When Au2Cs3Br (P4/mmm, no. 123) is calculated with r2SCAN, the shortest Cs–Au bond length is 3.70 Å and the shortest Cs–Br bond length is 3.72 Å.

We ran r2SCAN on AlZn3Ag4La2 (P-4m2, no. 115) and found that its shortest Ag–Zn bond length is 2.57 Å, its shortest Ag–Al bond length is 2.62 Å and its shortest La–Ag bond length is 3.36 Å.

When C9H6N2O2S (P-1, no. 2) is calculated with r2SCAN+rVV10, the shortest H–N bond length is 1.03 Å, the shortest C–H bond length is 1.08 Å, the shortest C–O bond length is 1.22 Å, the shortest C–N bond length is 1.33 Å, the nearest-neighbour C–C distance is 1.35 Å and the shortest C–S bond length is 1.75 Å.

We ran r2SCAN on IrCoCaSi2 (I-4m2, no. 119) and found that its shortest Co–Si bond length is 2.33 Å, its shortest Ir–Si bond length is 2.33 Å and its shortest Ca–Si bond length is 3.09 Å.

When Li2Mn3GeO8 (C2/m) is calculated with r2SCAN+U, the shortest Ge–O bond length is 1.89 Å, the shortest Mn–O bond length is 1.91 Å and the shortest Li–O bond length is 1.96 Å.

We ran r2SCAN on Zn2Au8Cu3 (Cmmm, no. 65) and found that its shortest Au–Zn bond length is 2.64 Å and its shortest Cu–Au bond length is 2.66 Å.

When K6Ti2O7 (P21/c) is calculated with r2SCAN, the shortest Ti–O bond length is 1.79 Å and the shortest K–O bond length is 2.64 Å.

We ran r2SCAN on Y3InGe2 (Pnma) and found that its shortest In–Ge bond length is 2.70 Å and its shortest Y–Ge bond length is 2.81 Å.